Task: estimate the r²SCAN result for Ir-site Mg at the [1-10] symmetric tilt Σ3 (112) grain boundary in CsCl-type IrAl (ground-state solute position, one solute per 0.88 nm² of boundary).
Answer: distance from the Mg solute to the nearest Ir atom 2.56 angstrom, distance from the Mg solute to the nearest Al atom 2.65 angstrom, Bader partial charge of the Mg impurity atom 1.60 e and Voronoi atomic volume of segregated Mg 14.7 Å³